Computed values

## ScBiO3 (Cc), -0.75% uniaxial strain along [001]
HSE06 results
theoretical band gap: 3.71 eV

## C12H12S4 (P21/c), pressure: 2 GPa
TASK results
theoretical band gap: 1.69 eV

## CrPt3 (Pmmn)
TM results
remark: not the ground state
theoretical band gap: 0.00 eV

## Bi2Sb2Se3Te3 (R3m), R3m chemical order, 0% hetero-pairs
HSE06+D3(BJ) results
theoretical band gap: 0.37 eV